Calculated properties

[r2SCAN on r2SCAN+rVV10 geometries] 2H-WS2 (P63/mmc) with Br on 1.56% of the S sites (5.7×10²⁰ cm⁻³), bulk layered crystal, periodic array of neutral dopants, at the undoped r2SCAN+rVV10 lattice, no spin-orbit coupling (remark: not checked against measurements): scattering potential of the dopant for conduction electrons (product of cell volume and r.m.s. matrix element, wave vector change 1.14 Å⁻¹, 0.01 eV from the band edge) = 56 eV Å³
[LAK on r2SCAN geometries] bulk InP (F-43m) in which 3.12% of the phosphorus sites are occupied by selenium (impurity density 6.1×10²⁰ cm⁻³), periodic array of neutral dopants, at the undoped r2SCAN+rVV10 lattice, no spin-orbit coupling (remark: not checked against measurements): scattering potential of the dopant for conduction electrons (product of cell volume and r.m.s. matrix element, wave vector change 0.93 Å⁻¹, 0.90 eV from the band edge) = 64 eV Å³
[TASK on r2SCAN geometries] hexagonal ZnO (P63mc) with Zr substituting for 6.25% of the Zn atoms (2.6×10²¹ cm⁻³), periodic array of neutral dopants, at the undoped r2SCAN lattice, no spin-orbit coupling (remark: not checked against measurements): scattering potential of the dopant for conduction electrons (product of cell volume and r.m.s. matrix element, wave vector change 0.60 Å⁻¹, 1.05 eV from the band edge) = 26 eV Å³
[HSE06 on r2SCAN geometries] hexagonal SiC (4H, P6₃mc) with 1.0×10²¹ Sb atoms/cm³ occupying 2.08% of the Si positions, periodic array of neutral dopants, site beside 4 C (hexagonal), at the undoped r2SCAN lattice, site symmetry 3m, no spin-orbit coupling (remark: not checked against measurements; another form is close in energy, and other methods may prefer it): scattering potential of the dopant for conduction electrons (product of cell volume and r.m.s. matrix element, wave vector change 1.18 Å⁻¹, 0.00 eV from the band edge) = 15 eV Å³
[LAK on r2SCAN geometries] Sb-doped Ge (Fd-3m, 3.4×10²⁰ cm⁻³, 0.781 at.% substitutional Sb), periodic array of neutral dopants, at the undoped r2SCAN lattice, no spin-orbit coupling, conduction band edge taken at L (remark: not checked against measurements): scattering potential of the dopant for conduction electrons (product of cell volume and r.m.s. matrix element, wave vector change 0.96 Å⁻¹, 0.02 eV from the band edge) = 4 eV Å³
[r2SCAN] Sn-doped Si3Ge (P-4m2, 1.5×10²¹ cm⁻³, 12.5% of Ge sites substituted), ordered alloy, periodic array of neutral dopants, at the undoped r2SCAN lattice, no spin-orbit coupling (remark: not checked against measurements): scattering potential of the dopant for conduction electrons (product of cell volume and r.m.s. matrix element, wave vector change 1.14 Å⁻¹, 0.20 eV from the band edge) = 7 eV Å³
[TASK on r2SCAN geometries] bulk InP (F-43m) in which 1.56% of the indium sites are occupied by silicon (impurity density 3.1×10²⁰ cm⁻³), periodic array of neutral dopants, at the undoped r2SCAN+rVV10 lattice, no spin-orbit coupling (remark: not checked against measurements): scattering potential of the dopant for conduction electrons (product of cell volume and r.m.s. matrix element, wave vector change 0.93 Å⁻¹, 0.88 eV from the band edge) = 200 eV Å³
[LAK on r2SCAN geometries] Ta-substituted R3m InGaZnO4 (In-site fraction 6.25%, dopant density 7.7×10²⁰ cm⁻³), crystal with Ga and Zn in separate layers, periodic array of neutral dopants, at the undoped r2SCAN lattice, no spin-orbit coupling (remark: not checked against measurements): scattering potential of the dopant for conduction electrons (product of cell volume and r.m.s. matrix element, wave vector change 0.60 Å⁻¹, 1.09 eV from the band edge) = 25 eV Å³
[LAK on r2SCAN geometries] bulk SiGe (F-43m) in which 3.12% of the germanium sites are occupied by antimony (impurity density 7.3×10²⁰ cm⁻³), ordered alloy, periodic array of neutral dopants, at the undoped r2SCAN lattice, no spin-orbit coupling (remark: not checked against measurements): scattering potential of the dopant for conduction electrons (product of cell volume and r.m.s. matrix element, wave vector change 0.57 Å⁻¹, 0.04 eV from the band edge) = 3 eV Å³
[TASK on r2SCAN geometries] β-Ga2O3 (C2/m) with substitutional Sc_Ga at a concentration of 1.6×10²¹ cm⁻³ (4.17% of Ga sites), periodic array of neutral dopants, site beside 6 O, at the undoped r2SCAN lattice, site symmetry m, no spin-orbit coupling (remark: not checked against measurements): scattering potential of the dopant for conduction electrons (product of cell volume and r.m.s. matrix element, wave vector change 0.67 Å⁻¹, 1.21 eV from the band edge) = 50 eV Å³
[LAK on r2SCAN geometries] As-doped Ge (Fd-3m, 2.0×10²⁰ cm⁻³, 0.463 at.% substitutional As), periodic array of neutral dopants, at the undoped r2SCAN lattice, no spin-orbit coupling, conduction band edge taken at L (remark: not checked against measurements): scattering potential of the dopant for conduction electrons (product of cell volume and r.m.s. matrix element, wave vector change 1.11 Å⁻¹, 0.03 eV from the band edge) = 110 eV Å³
[TASK on r2SCAN geometries] bulk InAs (F-43m) in which 3.12% of the indium sites are occupied by tin (impurity density 5.6×10²⁰ cm⁻³), periodic array of neutral dopants, at the undoped r2SCAN+rVV10 lattice, no spin-orbit coupling (remark: not checked against measurements): scattering potential of the dopant for conduction electrons (product of cell volume and r.m.s. matrix element, wave vector change 0.90 Å⁻¹, 1.27 eV from the band edge) = 200 eV Å³
[TASK on r2SCAN geometries] hexagonal GaN (P63mc) in which Si substitutes for 1.39% of the Ga (dopant concentration 6.1×10²⁰ cm⁻³), periodic array of neutral dopants, at the undoped r2SCAN lattice, no spin-orbit coupling (remark: not checked against measurements): scattering potential of the dopant for conduction electrons (product of cell volume and r.m.s. matrix element, wave vector change 0.40 Å⁻¹, 0.65 eV from the band edge) = 58 eV Å³
[HSE06 on r2SCAN geometries] Sn-doped 3C-SiC (F-43m) with 3.7% of the Si sites substituted (1.8×10²¹ cm⁻³), periodic array of neutral dopants, at the undoped r2SCAN lattice, no spin-orbit coupling (remark: not checked against measurements): scattering potential of the dopant for conduction electrons (product of cell volume and r.m.s. matrix element, wave vector change 0.96 Å⁻¹, 0.89 eV from the band edge) = 4 eV Å³
[TASK on r2SCAN geometries] ZnO (P63mc) with Hf on 6.25% of the Zn sites (2.6×10²¹ cm⁻³), periodic array of neutral dopants, at the undoped r2SCAN lattice, no spin-orbit coupling (remark: not checked against measurements): scattering potential of the dopant for conduction electrons (product of cell volume and r.m.s. matrix element, wave vector change 0.60 Å⁻¹, 1.05 eV from the band edge) = 33 eV Å³
[LAK on r2SCAN geometries] cubic In2O3 (space group Ia-3) in which Ta replaces 3.12% of the In atoms (9.5×10²⁰ cm⁻³), periodic array of neutral dopants, site beside 6 O, at the undoped r2SCAN lattice, site symmetry 2, no spin-orbit coupling (remark: not checked against measurements; another form is close in energy, and other methods may prefer it): scattering potential of the dopant for conduction electrons (product of cell volume and r.m.s. matrix element, wave vector change 0.62 Å⁻¹, 1.21 eV from the band edge) = 25 eV Å³